[r2SCAN on HSE06 geometries] B4 ZnO, Pt dopant on a Zn site (PtZn), charge +1, spin 1/2, about Cs symmetry, nucleus: Zn with 4 O at 1.96 to 2.01 Å, 3.05 Å from the atom with the most spin, mean of 2 alike (remark: the isotropic part lacks core polarization): isotropic ⁶⁷Zn hyperfine coupling a = -7.95 MHz, axial ⁶⁷Zn hyperfine coupling b (A∥ = a + 2b) = -0.88 MHz
[hybrid DFT (HSE06)] Ga1 In1 O4 Zn1 in P2/m, Si-vacancy pair (SiGa–VGa), Ga and Zn ordered in rows, charge -1, spin 1/2, about C1 symmetry, nucleus: Zn with 4 O at 1.97 to 2.00 Å, 2.0 Å from the atom with the most spin (remark: this charge is never the stable one; the isotropic part lacks core polarization): isotropic ⁶⁷Zn hyperfine coupling a = -15.7 MHz, axial ⁶⁷Zn hyperfine coupling b (A∥ = a + 2b) = -1.22 MHz